First-principles data

Zr2TcAl (Fm-3m), (111) surface by r2SCAN → electron work function 3.99 eV
orthorhombic Ca1 Cu1 Ir1 (011) surface (Imma, #74) by r2SCAN → electron work function 2.90 eV
cubic Cd1 Nd1 (110) surface (Pm-3m, #221) by r2SCAN → electron work function 3.32 eV
MnCoP (Pnma), (100) surface by r2SCAN → electron work function 3.62 eV
hexagonal Ge1 N2 Sc3 (10-10) surface (P63/mmc, #194) by r2SCAN+rVV10 → electron work function 3.01 eV
cubic Au1 In1 Zr1 (210) surface (F-43m, #216) by r2SCAN → electron work function 4.04 eV
rhombohedral Co7 Y2 (0001) surface (R-3m, #166) by r2SCAN → electron work function 2.79 eV
cubic N1 Ni3 Zn1 (111) surface (Pm-3m, #221), spin-unpolarized by r2SCAN → electron work function 5.27 eV
rhombohedral Ag2 Mg3 (11-20) surface (R-3m, #166) by r2SCAN → electron work function 4.04 eV
B20 CrGe (P213), (201) surface by PBEsol → electron work function 4.54 eV
monoclinic N2 Sc3 (11-2) surface (C2/m, #12) by r2SCAN → electron work function 2.55 eV
orthorhombic Er1 Pt1 (211) surface (Pnma, #62) by r2SCAN → electron work function 3.43 eV
orthorhombic Y2 Zn3 (114) surface (Immm, #71) by r2SCAN → electron work function 3.37 eV
MgCu2Ga3 (Immm), (103) surface by r2SCAN → electron work function 4.06 eV
orthorhombic Cu1 Rh2 Zn3 (010) surface (Cmmm, #65) by r2SCAN+rVV10 → electron work function 4.84 eV
trigonal Cu2 P2 Zr1 (10-12) surface (P-3m1, #164) by r2SCAN → electron work function 4.39 eV